Computed values

MnAu9Ag2 in No. 123, neutral gold antisite on the silver site (Au_Ag), 24-atom cell, from the pure elements by PBEsol (remark: not the ground state) => formation energy E_f 0.17 eV
Ta2WMo2 in Fmm2, neutral Ta-on-W antisite, 35-atom cell, from the pure elements by BEEF-vdW (remark: doubtful: it includes the strain energy of another functional's geometry) => formation energy E_f -0.08 eV